BiSbSe6Si2 (R3) by rev-vdW-DF2 → enthalpy of formation -0.4 eV per atom
CdCl2-type Cl2Mg by vdW-DF-cx → enthalpy of formation -2.1 eV per atom; vs measured: formation enthalpy = -641.32 kJ/mol (298.15 K)
CoLi4O4 (P-1) by DFT (r2SCAN) → enthalpy of formation -1.8 eV per atom
ordered CuGa0.5Al0.5Se2 (Pmn2_1), without spin polarization by DFT (r2SCAN) → enthalpy of formation -0.7 eV per atom
F4Sr (P4/nmm) by hybrid DFT (HSE06) → enthalpy of formation -2.3 eV per atom
Lu2O2Se (P-3m1) by vdW-DF-cx → enthalpy of formation -3.1 eV per atom
Br6MnRe (P-62m) by r2SCAN+U → enthalpy of formation -0.7 eV per atom
F4LiLu (I4_1/a) by r2SCAN+U → enthalpy of formation -4.0 eV per atom